DFT results

Formula	Symmetry	System	Method	Distance from the K atom to its nearest neighbour, Se (charge +1) [Å]	Displacement of the K atom from the lattice site (charge +1) [Å]	Distance from the K atom to its nearest neighbour, Se (charge -1) [Å]	Displacement of the K atom from the lattice site (charge -1) [Å]
wurtzite CdSe	P63mc	K on Cd's site	DD-RSH-CAM	3.02	2.07	2.99	0.62